{"compound": "P2S3", "space_group": "C2/m", "method": "PBE+D3(BJ)", "polycrystalline shear modulus in the Voigt-Reuss-Hill approximation [GPa]": 25.89, "Hill Young's modulus E_H [GPa]": 59.48, "maximum zone-centre vibrational frequency of the computational cell [1/cm]": 444.3}
{"compound": "rhombohedral AsIn2P", "space_group": "R3m, rhombohedral", "system": "(11-20) surface, slab thickness = 6.4 Å", "method": "DFT-LDA", "ionisation energy [eV]": 5.21}
{"compound": "BaMn2P2", "system": "(101) film, about 7 Å thick", "method": "WC", "WF [eV]": 3.97}
{"compound": "monoclinic CoCuNiSn", "space_group": "P21/m, monoclinic", "method": "MACE-MPA-0 (machine-learned potential)", "minimum optical phonon frequency ω_min at the Γ point (imaginary modes negative) [1/cm]": 86.13}
{"compound": "Hf2S3Se3Zr", "system": "freestanding sheet", "method": "GGA-PBEsol", "remark": "doubtful: the cell and its end members may not have kept one structure", "mixing energy relative to isostructural Hf2ZrSe6 and Hf2ZrS6 sheets [meV/atom]": -0.752}
{"compound": "α-quartz germanium dioxide", "system": "(0001) surface, slab thickness = 7.6 Å", "method": "HSE06@PBE", "EA [eV]": 4.95}
{"compound": "trigonal Cd2SeTe", "space_group": "P3m1, trigonal", "system": "(11-20) surface, slab thickness = 11.3 Å", "method": "GGA-PBEsol", "remark": "doubtful: it includes the strain energy of another functional's geometry", "surface energy per unit area [J m-2]": 0.23}
{"compound": "InAlO3", "space_group": "R32", "method": "HSE06@PBE", "calculated largest E_g near the Fermi energy [eV]": 4.161, "calculated E_LUMO − E_HOMO [eV]": 4.161}
{"compound": "monoclinic BrCl3Ni2", "space_group": "C2/m, monoclinic", "method": "r2SCAN+rVV10", "max. atomic spin moment m_s [Bohr magnetons]": 1.568}
{"compound": "M'-yttrium tantalate", "system": "(010) surface, slab thickness = 5.4 Å", "method": "GGA-PBEsol", "⟨d_NN⟩ [Å]": 1.942, "film thickness (nucleus to nucleus) [Å]": 4.522, "shortest interatomic distance d_min [Å]": 1.837}
{"compound": "CdZn3O4", "space_group": "Pm", "method": "SevenNet-l3i5 (machine-learned potential)", "mean atomic volume [Å³/atom]": 13.5}
{"compound": "Sb2SSeTe", "space_group": "R3m", "method": "HSE06@PBE", "calculated E_gap [eV]": 0.64}
{"compound": "fluorite-type cobalt disilicide", "space_group": "Fm-3m, cubic", "system": "Zn-for-Co substitution (ZnCo), substitution level 1/8", "method": "DFT-LDA", "near-Fermi-level density of states (DOS, window half-width ≈ 0.4 eV) [states/eV per atom]": 0.255}
{"compound": "monoclinic InLa2O6Sc", "space_group": "P21/c, monoclinic", "method": "GGA-PBEsol", "shortest interatomic distance d_min [Å]": 2.082}
{"compound": "antifluorite dirhodium phosphide", "system": "neutral P antisite on the Rh site (PRh), in the rhodium-rich limit, using a cell of 24 atoms", "method": "DFT-LDA", "remark": "doubtful: it includes the strain energy of another functional's geometry", "E_form [eV]": 4.50}
{"compound": "rhombohedral nickel monoaluminide", "space_group": "R-3m, rhombohedral", "system": "Co-for-Ni substitution (CoNi), substitution level 1/16", "method": "r²SCAN", "substitution energy [eV]": 0.64}
{"compound": "rhombohedral C2HfZr", "space_group": "R-3m, rhombohedral", "method": "GGA-PBE", "remark": "doubtful: it includes the strain energy of another functional's geometry", "formation energy per atom [eV per atom]": -0.99}
{"compound": "vacancy-ordered double perovskite Rb2SnBr6", "space_group": "Fm-3m", "system": "Cs substituting for Rb, 1 in 8", "method": "r²SCAN", "lattice constant a [Å]": 10.79, "⟨d⟩ from the doped site to its 12 NNs [Å]": 3.845, "relative variation of the volume per atom [%]": 0.905}
{"compound": "Y2ScIn2N5", "space_group": "Immm", "method": "GGA-PBE", "mean atomic volume [Å³/atom]": 13.4}
{"compound": "trigonal Ge5Si2Sn", "space_group": "P3m1, trigonal", "system": "Sb-for-Sn substitution (SbSn), substitution level 1/4", "method": "r²SCAN", "lattice constant a [Å]": 4.039, "c [Å]": 13.30, "⟨d⟩ from the doped site to its 4 NNs [Å]": 2.633, "relative variation of the volume per atom [%]": 0.216}
{"compound": "hexagonal zirconium trichloride", "space_group": "P63/mcm, hexagonal", "system": "neutral N at an interstitial site (N_i), 24-atom host supercell", "method": "PBE+D3(BJ)", "near-Fermi-level density of states (DOS, window half-width ≈ 0.4 eV) [states/eV per atom]": 0.126}
{"compound": "tetragonal AlCoCuNi", "space_group": "I-4m2, tetragonal", "system": "neutral Ni vacancy (VNi), 32-atom host supercell", "method": "GGA-PBEsol", "near-Fermi-level density of states (DOS, window half-width ≈ 0.4 eV) [states/eV per atom]": 1.061, "spin polarisation near the Fermi level [%]": -43.18, "total spin magnetic moment of the cell [Bohr magnetons]": 6.854, "max. atomic spin moment m_s [Bohr magnetons]": 0.745}
{"compound": "trigonal MnSe2Zn", "space_group": "P3m1, trigonal", "system": "(11-20) surface, slab thickness = 4.0 Å", "method": "PET-OMat-S (machine-learned potential)", "surface energy per unit area [J m-2]": 0.28}
{"compound": "trigonal AlGaInP3", "space_group": "P3m1, trigonal", "system": "(11-20) surface, slab thickness = 7.9 Å", "method": "HSE06@PBE", "calculated minimum direct band gap [eV]": 2.316}